Calculated properties

crystal & space group & case & theory & remark & result \\
\hline
CuCrO2 & C2/m & +0.8% uniaxial strain along [001] & PBEsol & doubtful & hole conductivity effective mass (directional harmonic mean) 2.603 m_e \\
SrCaTe$_{2}$ & R$\bar{3}$m, No. 166 & - & PBE & - & volume per atom 35.3 Å³/atom \\
SnSb$_{2}$Se$_{2}$Te$_{2}$ & R$\bar{3}$m, No. 166 & -1.6% (0001) biaxial strain & PET-OMat-S (machine-learned potential) & - & strain-induced change in total energy 3.444 meV atom⁻¹; half-trace of the in-plane stress tensor (compression negative) -1.154 GPa \\
Co$_{2}$Cu & I4/mmm, No. 139 & - & r²SCAN+rVV10 & - & net magnetic moment μ 1.20 Bohr magnetons per atom \\
MnTe & Fm-3m & +0.5% biaxial strain in the (111) plane & HSE06 & not the ground state; doubtful: the k-mesh, or the interpolation on it, may be too coarse & net magnetic moment μ 2.48 Bohr magnetons per atom \\
Ga$_{2}$SeS & - & two-dimensional (2D) nanosheet & HSE06 & doubtful & conduction band minimum below the vacuum level 3.75 eV \\
PdCo3Si8 & Cmmm & - & SevenNet-0 (machine-learned potential) & - & incompressibility 150 GPa \\
HfSnCl$_{8}$ & P2, No. 3 & - & r²SCAN & - & calculated energy band gap 2.83 eV \\
Nb$_{4}$WSi$_{5}$ & R$\bar{3}$m, No. 166 & - & PET-MAD-S 1.6 (machine-learned potential) & - & ΔE$_{f}$ -0.10 eV atom⁻¹ \\
TiWO5 & Pmn21 & -1.2% biaxial strain in the (001) plane & r²SCAN & - & strain-induced change in total energy 3.839 meV atom⁻¹; half-trace of the in-plane stress tensor (compression negative) -3.676 GPa \\
ZrAsBr & - & two-dimensional (2D) nanosheet, uniaxially strained in-plane by +2.4%, normal to a shortest lattice vector & LDA & doubtful & valence band maximum below the vacuum level 5.32 eV \\
Sb$_{8}$Se$_{3}$Te & P3m1, No. 156 & -3.6% (0001) biaxial strain & r²SCAN & - & volume per atom 29.4 Å³/atom \\